Within HSE06, monoclinic FeCu₃Sb₄Te₄ in Pm (remark: not the ground state; doubtful) is found to have a calculated energy band gap of 0.4 eV. The (100) surface of BaCoTe2O8 in C2/m (8.5 Å film) was studied in HISS, where its electron affinity χ equals 4.5 eV. trigonal TlMnAsI₆(11-20) in P312 (3.7 Å thick) was studied in PBEsol, where its largest single-site spin moment (m_max) equals 4.325 Bohr magnetons. Within SOGGA, tetragonal Sr₂ScO₃F(100) in P4/nmm (6.0 Å thick) is found to have an IP of 3.9 eV.